Relaxed structures from a DFT study of O3 adsorbed on Ru(0001) precovered with 5.9 CH3 per nm²

They can include metastable forms and reference structures, such as a clean host or a free molecule. Learned potentials proposed many of the starting structures, and made any amorphous part.

A slab (C6H18O3Ru64), relaxed in rev-vdW-DF2 with the first 32 atoms held:
91
Lattice="10.8425 0 0 -5.4212 9.3898 0 0 0 25" pbc="T T F"
Ru 0 1.565 6
Ru 2.711 1.565 6
Ru 5.421 1.565 6
Ru 8.132 1.565 6
Ru -1.355 3.912 6
Ru 1.355 3.912 6
Ru 4.066 3.912 6
Ru 6.777 3.912 6
Ru -2.711 6.26 6
Ru 0 6.26 6
Ru 2.711 6.26 6
Ru 5.421 6.26 6
Ru -4.066 8.607 6
Ru -1.355 8.607 6
Ru 1.355 8.607 6
Ru 4.066 8.607 6
Ru 1.355 0.783 8.138
Ru 4.066 0.783 8.138
Ru 6.777 0.783 8.138
Ru 9.487 0.783 8.138
Ru 0 3.13 8.138
Ru 2.711 3.13 8.138
Ru 5.421 3.13 8.138
Ru 8.132 3.13 8.138
Ru -1.355 5.477 8.138
Ru 1.355 5.477 8.138
Ru 4.066 5.477 8.138
Ru 6.777 5.477 8.138
Ru -2.711 7.825 8.138
Ru 0 7.825 8.138
Ru 2.711 7.825 8.138
Ru 5.421 7.825 8.138
Ru 5.435 1.551 10.249
Ru 6.776 3.91 10.248
Ru 0.014 6.248 10.241
Ru -1.364 8.623 10.245
Ru 8.129 1.545 10.264
Ru 0.017 1.553 10.262
Ru 2.712 1.554 10.278
Ru -1.34 3.926 10.259
Ru 1.36 3.922 10.256
Ru 4.073 3.893 10.273
Ru -2.699 6.263 10.254
Ru 2.698 6.271 10.312
Ru 5.432 6.263 10.271
Ru -4.059 8.619 10.279
Ru 1.374 8.613 10.252
Ru 4.061 8.596 10.264
Ru 9.49 0.824 12.319
Ru -0.046 3.114 12.304
Ru 2.67 3.149 12.321
Ru 8.161 3.112 12.307
Ru 5.446 3.196 12.314
Ru 4.124 5.418 12.307
Ru -1.388 5.484 12.339
Ru 6.845 5.498 12.313
Ru 0.073 7.748 12.293
Ru -2.677 7.796 12.329
Ru 5.388 7.829 12.329
Ru 1.384 0.761 12.385
Ru 4.128 0.765 12.378
Ru 6.743 0.806 12.402
Ru 1.396 5.447 12.52
Ru 2.756 7.791 12.517
O 1.254 7.1 13.742
C 9.398 2.357 14.048
C -2.577 6.344 14.102
O 4.742 0.755 14.27
O 6.154 0.838 14.277
H 2.506 3.343 14.314
C 5.234 4.05 14.286
C 1.954 4.342 14.286
C 4.021 7.736 14.276
H 5.166 7.736 14.311
C 1.488 0.707 14.534
H 9.392 1.327 14.482
H 8.471 2.846 14.454
H -0.583 2.881 14.516
H 4.646 4.974 14.492
H -1.666 5.84 14.517
H -2.51 7.398 14.481
H 7.388 5.887 14.598
H 4.698 3.219 14.773
H 1.023 4.15 14.839
H 6.206 4.187 14.778
H 3.737 6.839 14.845
H 0.742 0.014 14.946
H 2.485 0.406 14.886
H 1.278 1.709 14.935
H 2.58 5.015 14.888
H 3.727 8.622 14.857

A slab (C6H18O3Ru64), relaxed in rev-vdW-DF2 with the first 32 atoms held:
91
Lattice="10.8425 0 0 -5.4212 9.3898 0 0 0 25" pbc="T T F"
Ru 0 1.565 6
Ru 2.711 1.565 6
Ru 5.421 1.565 6
Ru 8.132 1.565 6
Ru -1.355 3.912 6
Ru 1.355 3.912 6
Ru 4.066 3.912 6
Ru 6.777 3.912 6
Ru -2.711 6.26 6
Ru 0 6.26 6
Ru 2.711 6.26 6
Ru 5.421 6.26 6
Ru -4.066 8.607 6
Ru -1.355 8.607 6
Ru 1.355 8.607 6
Ru 4.066 8.607 6
Ru 1.355 0.783 8.138
Ru 4.066 0.783 8.138
Ru 6.777 0.783 8.138
Ru 9.487 0.783 8.138
Ru 0 3.13 8.138
Ru 2.711 3.13 8.138
Ru 5.421 3.13 8.138
Ru 8.132 3.13 8.138
Ru -1.355 5.477 8.138
Ru 1.355 5.477 8.138
Ru 4.066 5.477 8.138
Ru 6.777 5.477 8.138
Ru -2.711 7.825 8.138
Ru 0 7.825 8.138
Ru 2.711 7.825 8.138
Ru 5.421 7.825 8.138
Ru 1.36 3.901 10.25
Ru 6.781 3.903 10.249
Ru -4.072 8.61 10.249
Ru -0.001 1.571 10.262
Ru 2.719 1.563 10.27
Ru 5.421 1.571 10.26
Ru 8.14 1.564 10.271
Ru -1.345 3.898 10.286
Ru 4.076 3.896 10.283
Ru -2.708 6.252 10.261
Ru 0.011 6.269 10.268
Ru 2.712 6.253 10.264
Ru 5.432 6.268 10.266
Ru -1.331 8.603 10.27
Ru 1.348 8.613 10.251
Ru 4.092 8.604 10.273
Ru 1.367 0.752 12.328
Ru 4.026 0.759 12.344
Ru 6.789 0.757 12.328
Ru 9.447 0.761 12.344
Ru 2.704 3.137 12.347
Ru 8.126 3.14 12.347
Ru 1.369 5.428 12.326
Ru 6.791 5.429 12.327
Ru -1.314 5.509 12.34
Ru 4.101 5.505 12.337
Ru -2.741 7.873 12.308
Ru 2.68 7.869 12.307
Ru 0.03 3.133 12.353
Ru 5.45 3.137 12.353
Ru 5.388 7.749 12.369
Ru -0.025 7.753 12.371
C 2.637 0.005 14.021
C 8.054 0.047 14.047
C 1.404 3.833 14.062
C 6.835 3.887 14.054
C -0.535 6.794 14.237
C 4.825 6.777 14.221
H -1.15 5.825 14.326
H 4.3 5.757 14.319
H 1.744 0.56 14.434
H 3.544 0.504 14.466
H 8.969 0.521 14.494
H 7.174 0.615 14.458
H 0.495 3.315 14.475
H 2.286 3.27 14.476
H 7.72 3.312 14.452
H 5.927 3.36 14.462
H 1.441 4.834 14.542
H -2.874 8.385 14.5
H 2.548 8.418 14.491
H 6.887 4.872 14.572
H 5.792 6.633 14.731
H 0.397 6.561 14.774
H -1.129 7.488 14.847
H 4.207 7.451 14.826
O -3.236 6.744 15.907
O -4.55 8.44 16.54
O -3.831 7.409 16.904

A slab (C6H18O3Ru64, net moment 0.6 μB), relaxed in rev-vdW-DF2 with the first 32 atoms held:
91
Lattice="10.8425 0 0 -5.4212 9.3898 0 0 0 25" pbc="T T F"
Ru 0 1.565 6
Ru 2.711 1.565 6
Ru 5.421 1.565 6
Ru 8.132 1.565 6
Ru -1.355 3.912 6
Ru 1.355 3.912 6
Ru 4.066 3.912 6
Ru 6.777 3.912 6
Ru -2.711 6.26 6
Ru 0 6.26 6
Ru 2.711 6.26 6
Ru 5.421 6.26 6
Ru -4.066 8.607 6
Ru -1.355 8.607 6
Ru 1.355 8.607 6
Ru 4.066 8.607 6
Ru 1.355 0.783 8.138
Ru 4.066 0.783 8.138
Ru 6.777 0.783 8.138
Ru 9.487 0.783 8.138
Ru 0 3.13 8.138
Ru 2.711 3.13 8.138
Ru 5.421 3.13 8.138
Ru 8.132 3.13 8.138
Ru -1.355 5.477 8.138
Ru 1.355 5.477 8.138
Ru 4.066 5.477 8.138
Ru 6.777 5.477 8.138
Ru -2.711 7.825 8.138
Ru 0 7.825 8.138
Ru 2.711 7.825 8.138
Ru 5.421 7.825 8.138
Ru 6.781 3.903 10.249
Ru -4.072 8.61 10.249
Ru -0.001 1.57 10.261
Ru 2.719 1.563 10.269
Ru 5.42 1.571 10.26
Ru 8.14 1.564 10.271
Ru -1.345 3.898 10.286
Ru 1.36 3.9 10.25
Ru 4.076 3.895 10.282
Ru -2.708 6.252 10.261
Ru 0.011 6.269 10.268
Ru 2.712 6.253 10.263
Ru 5.432 6.268 10.266
Ru -1.331 8.603 10.27
Ru 1.348 8.613 10.251
Ru 4.092 8.604 10.273
Ru 1.367 0.752 12.328
Ru 4.025 0.758 12.344
Ru 6.789 0.757 12.327
Ru 9.447 0.762 12.344
Ru 2.704 3.137 12.346
Ru 8.126 3.141 12.346
Ru 1.368 5.427 12.326
Ru 6.791 5.43 12.328
Ru -1.314 5.509 12.341
Ru 4.1 5.505 12.336
Ru -2.742 7.873 12.309
Ru 2.68 7.87 12.307
Ru 0.03 3.133 12.353
Ru 5.45 3.137 12.353
Ru 5.387 7.749 12.37
Ru -0.025 7.753 12.37
C 2.636 0.003 14.019
C 8.053 0.052 14.048
C 1.405 3.831 14.062
C 6.834 3.89 14.052
C -0.531 6.793 14.235
C 4.81 6.773 14.216
H 4.301 5.744 14.315
H -1.149 5.825 14.325
H 1.744 0.558 14.432
H 7.719 3.312 14.448
H 3.543 0.502 14.466
H 8.968 0.525 14.495
H 7.173 0.624 14.457
H 0.496 3.313 14.476
H 2.286 3.268 14.476
H 5.925 3.362 14.46
H 1.442 4.832 14.543
H -2.877 8.383 14.503
H 2.544 8.425 14.495
H 6.888 4.873 14.576
H 5.781 6.642 14.725
H 0.401 6.556 14.771
H 4.184 7.437 14.822
H -1.124 7.485 14.846
O -3.242 6.727 15.833
O -4.543 8.416 16.534
O -3.831 7.368 16.863
